{"compound": "Ru2Al3", "space_group": "I4/mmm", "system": "under 2.5 GPa", "method": "r2SCAN", "near-Fermi-level density of states (DOS, window half-width ≈ 0.2 eV) [states/eV per atom]": 0.228}
{"compound": "NbPt3", "space_group": "Pm-3m", "system": "in the unit cell of NbIr3", "method": "PBEsol+D3(BJ)", "near-Fermi-level density of states (DOS, window half-width ≈ 0.2 eV) [states/eV per atom]": 1.213, "mean carrier speed at the Fermi energy [10⁵ m/s]": 2.814, "GH [GPa]": 126.9, "E_Hill [GPa]": 342.8, "elastic stiffness constant C11 [GPa]": 514.8, "elastic stiffness constant C12 [GPa]": 316.2}
{"compound": "Co3PtCu2", "space_group": "Amm2", "method": "r2SCAN", "near-Fermi-level density of states (DOS, window half-width ≈ 0.2 eV) [states/eV per atom]": 0.725, "spin polarization P close to the Fermi level [%]": -69.05, "largest single-site spin moment (m_max) [Bohr magnetons]": 2.055}
{"compound": "Ca2Au3P", "space_group": "R-3m", "method": "PBEsol", "near-Fermi-level density of states (DOS, window half-width ≈ 0.2 eV) [states/eV per atom]": 0.436}
{"compound": "Ni2CuSe6", "space_group": "C2/m", "system": "[010] axis strained uniaxially by +1%", "method": "PBEsol", "near-Fermi-level density of states (DOS, window half-width ≈ 0.2 eV) [states/eV per atom]": 0.557}
{"compound": "FeCo4In5", "space_group": "P4/mmm", "method": "PBEsol", "near-Fermi-level density of states (DOS, window half-width ≈ 0.2 eV) [states/eV per atom]": 0.835, "spin polarization P close to the Fermi level [%]": -12.35, "largest single-site spin moment (m_max) [Bohr magnetons]": 2.231}
{"compound": "MnSiN2", "space_group": "P63/mmc", "method": "r2SCAN+SOC", "remark": "not the ground state", "near-Fermi-level density of states (DOS, window half-width ≈ 0.2 eV) [states/eV per atom]": 0.113, "largest single-site spin moment (m_max) [Bohr magnetons]": 2.912, "maximum absolute site-resolved orbital moment m_orb [Bohr magnetons]": 0.011}
{"compound": "PtNb2S4Se2", "space_group": "C2/m", "system": "+2.4% (010) biaxial strain", "method": "r2SCAN+SOC", "near-Fermi-level density of states (DOS, window half-width ≈ 0.2 eV) [states/eV per atom]": 0.175}